Simulation summary

- trigonal intermetallic AuCuSnBi (space group No. 156), (11-20) in-plane biaxial strain of +2%, no out-of-plane cell relaxation: SevenNet-l3i5 (machine-learned potential) (remark: without LO-TO splitting) maximum zone-center phonon frequency (no LO-TO splitting) 134 cm^-1
- delta-TaN (space group No. 225): DFT-PBE (remark: without LO-TO splitting) maximum zone-center phonon frequency (no LO-TO splitting) 393 cm^-1
- monoclinic Zr3Si3N8 (space group No. 6): MACE-MPA-0+D3(BJ) (machine-learned potential) heat of formation -1.16 eV per atom
- orthorhombic ScPb2NbO6 (scandium lead niobium oxide) (space group No. 38): DFT-r2SCAN hole eff. mass (directional harmonic avg.) 0.622 m_0
- tetragonal Zr2N (zirconium nitride) (space group No. 136), (001) in-plane biaxial strain of -4.5%, no out-of-plane cell relaxation: PET-OMat-S (machine-learned potential) strain energy 92.00 meV atom⁻¹, avg. in-plane stress (+ = tension) -23.56 GPa
- trigonal HgZn3Te4 (mercury zinc telluride) (space group No. 156): DFT-r2SCAN mass per unit volume 6.226 g/cm3, nearest-neighbor distance averaged over all atoms 2.672 Å, cell length a 4.388 Å, cell parameter along the c axis 14.51 Å, avg. NN distance at the Te site (4 neighbors) 2.701 Å
- TiSiO4 (space group Cmmm): SevenNet-l3i5 (machine-learned potential) modulus of rigidity (Hill average) 134.2 GPa, aggregate Young's modulus Y (VRH) 335.2 GPa
- monoclinic Ga4P2SbAs (space group No. 8), +1.2% equibiaxial strain in (001): PET-OMAD-S (machine-learned potential) strain energy 2.403 meV atom⁻¹, avg. in-plane stress (+ = tension) 1.412 GPa